[DFT (LDA)] La5Ag2Zn (space group I4/mcm), neutral La-on-Ag antisite, 32-atom cell: average DOS within approximately ±0.4 eV of the Fermi level = 1.121 states/eV per atom
[r2SCAN+SOC] Nb3B2 (space group P4/mbm): average DOS within approximately ±0.4 eV of the Fermi level = 0.293 states/eV per atom
[r2SCAN-L] AgCu2I4 (space group I-4), neutral Cu-site vacancy (VCu) (site 2 of 2), 35-atom supercell: average DOS within approximately ±0.4 eV of the Fermi level = 0.908 states/eV per atom
[r2SCAN+SOC] Ti2Pd (space group Fmmm): average DOS within approximately ±0.4 eV of the Fermi level = 0.692 states/eV per atom
[DFT-r2SCAN] WMo4Rh5 (space group P4/mmm), Pd substituting for Rh (site 3 of 3), 10% Pd: average DOS within approximately ±0.4 eV of the Fermi level = 0.609 states/eV per atom
[DFT-PBEsol] ScSeS (space group C2/m), neutral H interstitial, 36-atom cell: average DOS within approximately ±0.4 eV of the Fermi level = 0.146 states/eV per atom
[BEEF-vdW] Ti2WCuAl8 (space group Amm2), Si substituting for Al (next to 6 Al, 2 Cu, 2 Ti and 2 W), 1 in 24: average DOS within approximately ±0.4 eV of the Fermi level = 0.466 states/eV per atom
[HSEsol] TiTa2Nb3C3 (space group R3), Zr replacing Ti (ZrTi), 1 out of 4: average DOS within approximately ±0.4 eV of the Fermi level = 0.397 states/eV per atom
[r2SCAN+D4+SOC] Ag5In (space group R32): average DOS within approximately ±0.4 eV of the Fermi level = 0.253 states/eV per atom
[DFT (LDA)] AgZn5 (space group P-62m): average DOS within approximately ±0.4 eV of the Fermi level = 0.191 states/eV per atom
[DFT-PBEsol] ordered MgGa4.5Al0.5 (space group P4/mmm), neutral Mg-site vacancy (VMg), 24-atom supercell: average DOS within approximately ±0.4 eV of the Fermi level = 0.386 states/eV per atom
[DFT-PBEsol] Ta4CoAl (space group P4/mcc), neutral Co antisite on the Al site (CoAl), 24-atom supercell: average DOS within approximately ±0.4 eV of the Fermi level = 0.935 states/eV per atom